* Mg5SeS4 [I4/mmm], point defect V_{S}⁰, 4e site (0, 0, 0.1), under S-rich conditions: r²SCAN energy of formation with atoms fixed at their unrelaxed positions 4.86 eV, ΔM_net 0.0 Bohr magnetons
* CdAl4P4Se [R3m], point defect V_{Cd}⁰, in the cadmium-rich limit: r²SCAN energy of formation with atoms fixed at their unrelaxed positions 3.26 eV
* zinc-blende ZnSe, point defect V_{Zn}⁰, in the zinc-rich limit: r²SCAN energy of formation with atoms fixed at their unrelaxed positions 3.95 eV, ΔM_net 0.0 Bohr magnetons
* YbMn2Si2 [I4/mmm], point defect V_{Yb}⁰, in the ytterbium-rich limit: r²SCAN energy of formation with atoms fixed at their unrelaxed positions 3.89 eV, ΔM_net 0.0 Bohr magnetons
* Sc2GeN [R-3m], neutral N vacancy, N-rich: r²SCAN energy of formation with atoms fixed at their unrelaxed positions 5.46 eV, ΔM_net 0.0 Bohr magnetons
* YCoC2 [Amm2], point defect V_{C}⁰, in the carbon-rich limit: r²SCAN energy of formation with atoms fixed at their unrelaxed positions 2.13 eV, ΔM_net 0.0 Bohr magnetons
* Cu2P7 [C2/m], point defect V_{P}⁰, under P-rich conditions, 4i site with fractional coordinates 0.47, 0, 0.64: r²SCAN energy of formation with atoms fixed at their unrelaxed positions 2.27 eV, ΔM_net 1 Bohr magnetons
* BaSiN2 [Cmce], point defect V_{Ba}⁰, in the barium-rich limit: r²SCAN energy of formation with atoms fixed at their unrelaxed positions 6.69 eV, ΔM_net 0.0 Bohr magnetons
* La4MnOSe6 [P6_3mc], point defect V_{O}⁰, in the oxygen-rich limit: r²SCAN energy of formation with atoms fixed at their unrelaxed positions 6.96 eV, ΔM_net 0.0 Bohr magnetons
* TaVMn [Cmcm], point defect Vac_{Ta}⁰, in the tantalum-rich limit: r²SCAN (remark: ends as Mn on Ta's site beside a vacancy of Mn) energy of formation with atoms fixed at their unrelaxed positions 4.76 eV
* NbN [Fm-3m], neutral Nb vacancy, Nb-rich: r²SCAN energy of formation with atoms fixed at their unrelaxed positions 0.50 eV, ΔM_net 0.0 Bohr magnetons
* germanium diarsenide [Pbam], point defect V_{As}⁰, at (0.23, 0.54, 0), Wyckoff 4g, in the As-rich regime: r2SCAN+rVV10 energy of formation with atoms fixed at their unrelaxed positions 2.60 eV, ΔM_net 1 Bohr magnetons